With SOGGA, we obtain for Cl6FeMg (R-3, rhombohedral) (spin polarisation off) (remark: doubtful: it includes the strain energy of another functional's geometry) a relative energy vs. the run started from ferromagnetic order of 369.4 meV per Fe atom.

With DFT (PBEsol), we obtain for Ge3Mg4Se5Te2 (R3m, rhombohedral) a hole eff. mass (directional harmonic avg.) of 0.951 m0.

Calculations on Au2CdGeS4 (I-42m, tetragonal) with AM05 yield an E_f of -0.15 eV/atom.

Calculations on CuPbSr (P63/mmc, hexagonal) with MS0 (remark: doubtful: it relaxed to a cell whose proportions differ from the given one's by over 8%) yield an E_f of -0.34 eV/atom.

Calculations on CMnN2 (P-6m2, hexagonal) with HSEsol yield a magnetic moment of 0.00 μB/atom.

With DFT (r2SCAN), we obtain for Au7NiPd (P-31m, trigonal) an E_f of 0.02 eV/atom.

Calculations on C4H10N4O2 (P21/c, monoclinic) with rVV10 (remark: doubtful) yield an effective mass of electrons of 2.72 m0.

Calculations on Heusler AlFeNi2 with DFT (r2SCAN) yield a magnetic moment of 0.96 μB/atom.